Simulation summary

| Compound | Space group | Method | Density [g/cm³] | Energy above competing phases [meV/atom] | Cohesive energy [eV/atom] | States at Fermi level [per eV per atom] |
|---|---|---|---|---|---|---|
| NaSrHgCdGeBi | P2_1/m | r2SCAN meta-GGA | 7.20 | 47 | 2.21 | 0.05 |